Calculated properties

Compound & Symmetry & System & Theory & Remark & Result \\
\hline
non-crystalline Ga-Zn oxide of metal composition Ga:Zn = 1:1 & - & O atom (bonded to 2 Ga and 2 Zn; 3.39 Å from the defect) at interstitial H (charge +1; as a hydroxyl; nearest metals Ga at 2.4 Å, Zn at 2.4 Å, Ga at 2.7 Å, Ga at 2.7 Å and Zn at 2.9 Å) & LAK on r²SCAN geometries & such values missed their lab check; a learned potential made the glass; includes a lasting rearrangement of the glass & quadrupole coupling C_Q of ¹⁷O 2.53 MHz \\
a 3-atom Ni cluster on Si(111), with one CH3 on each top Si atom & - & lowest form found, unreacted with the surface & DFT (PBEsol) & the same calculation in r2SCAN+rVV10 missed its lab check; an atom lies within the surface; may include a change of the surface itself; the lowest form lies wholly beneath the top layer; a much lower form may have been missed; a cluster fell apart in this method; the flat form isn't level & energy to detach one atom as an isolated adatom 0.41 eV \\
aqueous conversion of [Ag(C2H3N3)2]⁺ (linear, singlet, ligand bound by 2 ring N, protonated at ring N ×2) to [Ag(C2H3N3)2(H2O)]⁺ (T-shaped, singlet, ligand bound by 2 ring N, protonated at ring N ×2) & - & balanced by liquid water; ligand, in any protonation state: 1,2,4-triazole & LC-ωPBE-D3(BJ)/SMD//B3LYP-D4 with no outer waters & not checked against measurements & standard Gibbs energy change at 25 °C 9.7 kJ/mol \\
InGaZnO4 & P2/m & W on In's site next to a vacancy of In, Ga and Zn ordered in rows, charge -1, spin 1/2, on the In site with 6 O at a mean 2.19 Å and the In site with 6 O at a mean 2.19 Å, about C1 symmetry, nucleus: O with 1 W at 2.03 Å, 1 Zn at 2.03 Å and 2 In at 2.21 to 2.27 Å, 2.03 Å from the atom with the most spin & PBEsol on HSE06 geometries & sensitive to the k-mesh & isotropic ¹⁷O hyperfine coupling a -6.33 MHz; axial ¹⁷O hyperfine coupling b (A∥ = a + 2b) -4.83 MHz; quadrupole coupling eQVzz/h of ¹⁷O -0.66 MHz; net spin on the atom (in its Voronoi cell) 0.048 electrons \\
aqueous conversion of [TiO(C3H4O3)(OH)2]²⁻ (distorted trigonal bipyramidal, singlet, ligand bound by 1 alcohol O and 1 carboxyl O) to [Ti(C3H4O3)(OH)4]²⁻ (octahedral, singlet, ligand bound by 1 alcohol O and 1 carboxyl O) & - & balanced by liquid water; ligand, in any protonation state: L-lactate & LC-ωPBE-D3(BJ)/SMD//B3LYP-D4 with no outer waters & not checked against measurements & standard Gibbs energy change at 25 °C 21.7 kJ/mol \\
the gas-phase oxidative addition IrCl(CO)2 + CH4 → IrH(CH3)Cl(CO)2 & - & - & transition-state theory with Eckart tunneling on ωB97M-V//ωB97X-D3(BJ) & this method missed its lab check on rates; may be far slower at low pressure & log10 of the rate constant in cm³ molecule⁻¹ s⁻¹ (100 °C, high-pressure limit) -17.6; log10 of the rate constant in cm³ molecule⁻¹ s⁻¹ (200 °C, high-pressure limit) -16.5; log10 of the rate constant in cm³ molecule⁻¹ s⁻¹ (300 °C, high-pressure limit) -15.8; log10 of the rate constant in cm³ molecule⁻¹ s⁻¹ (400 °C, high-pressure limit) -15.3 \\
α-cristobalite SiO2(101) at a hydroxyl coverage of 4.9 nm⁻² (one OH per silanol Si) & - & reaction Y-O-H* + Ti(OMe)4 → Y-O-Ti(OMe)3* + MeOH (next cycle's ligand exchange; following O-H* + YCp3 → O-Y(C5H5)2* + CpH and then O-Y(C5H5)2* + H2O → O-Y(C5H5)(OH)* + CpH and then O-Y(C5H5)(OH)* + H2O → O-Y(OH)2* + CpH; the grafted Y is bonded to three O and one OH of the surface), 1.63 nm² cell & r²SCAN+rVV10 & a surface group had already gained or lost an atom, unlike in the equation; the reference surface relaxed to a lower form; the starting fragment isn't quite the equation's & H-O distance at the transition state (a bond that the reaction forms) 1.14 Å; Ti-O distance at the transition state (a bond that the reaction forms) 1.89 Å; O-H distance at the transition state (a bond that the reaction breaks) 1.30 Å; Ti-O distance at the transition state (a bond that the reaction breaks) 2.21 Å; lower bound on the transition state's imaginary frequency 795 cm-1 \\
ferroelectric LiNbO3 & - & Bi substituting for Nb & hybrid DFT (HSE06) & spin-orbit coupling matters here, and is left out; the host's gap is unsure & transition level above valence band (0/-2) 2.87 eV; transition level below conduction band (0/-2) 2.26 eV \\
the reaction AlHBr2* → AlBr2* + H* on Al-terminated D023-ZrAl3(110) & - & - & optB88-vdW//rev-vdW-DF2 & the same calculation in rev-vdW-DF2 missed its lab check & activation barrier from the adsorbed reactant 0.32 eV; energy of the transition state relative to the gas-phase reactant -1.96 eV \\
non-crystalline In-Ga oxide of metal composition In:Ga = 3:1 & - & Ga atom (neighbours O at 1.80, 1.84, 1.84 and 1.94 Å; nearest metal Ga at 3.29 Å; 2.43 Å from the defect) at interstitial H (charge +1; as a hydroxyl; nearest metals Ga at 2.4 Å, In at 2.6 Å, In at 2.7 Å, In at 3.4 Å and In at 3.6 Å) & DFT (r2SCAN) & such values missed their lab check; a learned potential made the glass & quadrupole coupling C_Q of ⁷¹Ga 22.7 MHz; field-gradient asymmetry η 0.86 \\
SiH3(NiPr2) adsorbed on bare monoclinic HfO2(001) & - & coverage 0.95 per nm², intact & rev-vdW-DF2//r²SCAN+rVV10 & not checked against measurements; the surface is metastable, as it has a lower form; at best metastable, as a reacted form is lower in r2SCAN+rVV10; a bond of the surface opens & adsorption energy (negative if bound) -1.82 eV \\
unsupported 6-cation-layer ZrO2 (101) slab cleaved from the tetragonal P42/nmc phase & - & indexed on a 3.6 × 3.6 × 5.2 Å cell, bare, doped with 1 Al for Zr and 1 F for O per 45 Å² cell, dopants in the outermost cation layer & r²SCAN on r²SCAN+rVV10 geometries & not checked against measurements & solution energy (taking up corundum and HF and giving off monoclinic ZrO2 and H2O) -0.856 eV per Al; change on doping in the vacuum-level step (face near the dopants minus far face) 0.11 eV \\